DFT results

FeRhCoGa (F-43m), (110) surface, 4.1 Å film by HSE06 (remark: doubtful) -> degree of spin polarisation around EF 11.69 %
EuZn2Ga2 (P4/nmm) by HSE06 -> degree of spin polarisation around EF 6.46 %, largest atomic spin magnetic moment 6.932 μ_B
Mn5ZnGa4 (P4/mmm, No. 123) by r²SCAN -> degree of spin polarisation around EF -32.44 %, largest atomic spin magnetic moment 3.346 μ_B
Sr2NiCuSb2 (P-6m2, No. 187), Ni-site Co, substitution level 1/4 by vdW-DF2 -> degree of spin polarisation around EF -22.13 %, total magnetization of the cell 1.732 μ_B, largest atomic spin magnetic moment 1.416 μ_B
Sr2MnCu3As4 (P-4m2, No. 115), Cu-site Au (5-fold site), 6.67% Au doping by r²SCAN (remark: not the ground state) -> degree of spin polarisation around EF 17.50 %, total magnetization of the cell 23.87 μ_B, largest atomic spin magnetic moment 4.250 μ_B
FeRh2S4 (I4_1/amd, No. 141), S-site Br, substitution level 1/16 by AM05 (remark: doubtful: the run may have ended in a false, metastable or unconverged electronic or spin state) -> degree of spin polarisation around EF -8.46 %, total magnetization of the cell 2.49 μ_B
CeZn5 (P6/mmm) by PBEsol (remark: doubtful) -> degree of spin polarisation around EF 42.28 %
Ti6Bi2N, (0001) thin film, slab thickness of about 14 Å, indexed in the ordered cell, Bi atoms nearest the surface replaced with As by r²SCAN -> degree of spin polarisation around EF 10.36 %, largest atomic spin magnetic moment 0.987 μ_B
Heusler DyPd2Sn(110) slab, 7.1 Å slab by PBEsol (remark: doubtful) -> degree of spin polarisation around EF -80.70 %
ordered Hf0.75Zr0.25Fe(110) slab (P4/mmm, No. 123), 4.4 Å slab by HSE06 -> degree of spin polarisation around EF -23.21 %, largest atomic spin magnetic moment 2.788 μ_B
MnCo4Pd(110) slab (P2/m, No. 10), 4.4 Å slab by HSE06 (remark: doubtful) -> degree of spin polarisation around EF 0.29 %
VCo2Ga (Fm-3m), Ir substituting for Co, 25% Ir by OFR2 (remark: doubtful: the average over energy may be far from the value at the Fermi level itself, and can even change the other way) -> degree of spin polarisation around EF 81.06 %
B2 VRu (Pm-3m), Lu substituting for V, 25% Lu by r²SCAN (remark: doubtful) -> degree of spin polarisation around EF 59.33 %, total magnetization of the cell 1.898 μ_B, largest atomic spin magnetic moment 0.935 μ_B
Rb2VCl5Br (I4mm, No. 107), neutral Br vacancy, supercell size: 36 atoms by r²SCAN -> degree of spin polarisation around EF 99.87 %, total magnetization of the cell 5 μ_B
GdIn (R-3m, No. 166) by PBEsol -> degree of spin polarisation around EF -62.94 %, largest atomic spin magnetic moment 7.040 μ_B
ThCr2Si2-type HoFe2Si2 (I4/mmm, No. 139) by PBEsol -> degree of spin polarisation around EF -62.71 %, largest atomic spin magnetic moment 3.721 μ_B